{"formula": "Ba2NiPt4Sn3", "sg": "P-4m2", "case": "119Sn Mössbauer spectrum", "xc": "r2SCAN", "⟨δ⟩ relative to CaSnO3 or SnO2 [mm/s]": 1.78}
{"formula": "Ca3Ir2Sn4", "sg": "C2/m", "case": "Mössbauer hyperfine parameters of 119Sn", "xc": "r2SCAN", "⟨δ⟩ relative to CaSnO3 or SnO2 [mm/s]": 1.91}
{"formula": "Sn5Sb4Te", "sg": "Immm", "case": "119Sn Mössbauer spectrum", "xc": "r2SCAN+rVV10", "⟨δ⟩ relative to CaSnO3 or SnO2 [mm/s]": 2.65}
{"formula": "La2Ru3Sn5", "sg": "Ibam", "case": "Mössbauer hyperfine parameters of 119Sn", "xc": "r2SCAN", "⟨δ⟩ relative to CaSnO3 or SnO2 [mm/s]": 1.82}
{"formula": "La4AuSn8", "sg": "Pmm2", "case": "Mössbauer hyperfine parameters of 119Sn", "xc": "r2SCAN", "⟨δ⟩ relative to CaSnO3 or SnO2 [mm/s]": 2.15}
{"formula": "CoPt12Sn3", "sg": "P4/mmm", "case": "Mössbauer hyperfine parameters of 119Sn", "xc": "r2SCAN", "⟨δ⟩ relative to CaSnO3 or SnO2 [mm/s]": 1.42}
{"formula": "Ba3Mg4Sn4", "sg": "Immm", "case": "119Sn Mössbauer spectrum", "xc": "r2SCAN", "⟨δ⟩ relative to CaSnO3 or SnO2 [mm/s]": 1.86}
{"formula": "La2Sn3", "sg": "P-1", "case": "Mössbauer hyperfine parameters of 119Sn", "xc": "r2SCAN", "⟨δ⟩ relative to CaSnO3 or SnO2 [mm/s]": 2.11}
{"formula": "Rh2AuSn4", "sg": "R-3m", "case": "Mössbauer hyperfine parameters of 119Sn", "xc": "r2SCAN", "⟨δ⟩ relative to CaSnO3 or SnO2 [mm/s]": 1.86}
{"formula": "La3RhSn2", "sg": "Pnma", "case": "Mössbauer hyperfine parameters of 119Sn", "xc": "r2SCAN", "⟨δ⟩ relative to CaSnO3 or SnO2 [mm/s]": 1.86}
{"formula": "α-PdSn2", "case": "Mössbauer hyperfine parameters of 119Sn", "xc": "r2SCAN", "⟨δ⟩ relative to CaSnO3 or SnO2 [mm/s]": 2.27}
{"formula": "AgGaSn", "sg": "Cm", "case": "Mössbauer hyperfine parameters of 119Sn", "xc": "r2SCAN", "⟨δ⟩ relative to CaSnO3 or SnO2 [mm/s]": 2.61}
{"formula": "CoInSn4", "sg": "C2/c", "case": "Mössbauer hyperfine parameters of 119Sn", "xc": "r2SCAN", "⟨δ⟩ relative to CaSnO3 or SnO2 [mm/s]": 2.52}
{"formula": "Y4Ni2InSn4", "sg": "C2/m", "case": "Mössbauer hyperfine parameters of 119Sn", "xc": "r2SCAN", "⟨δ⟩ relative to CaSnO3 or SnO2 [mm/s]": 1.75}
{"formula": "Ba2MgPt4Sn3", "sg": "P-4m2", "case": "Mössbauer hyperfine parameters of 119Sn", "xc": "r2SCAN", "⟨δ⟩ relative to CaSnO3 or SnO2 [mm/s]": 1.75}
{"formula": "Fe2Sn3", "sg": "P-4c2", "case": "119Sn Mössbauer spectrum", "xc": "r2SCAN", "⟨δ⟩ relative to CaSnO3 or SnO2 [mm/s]": 2.12}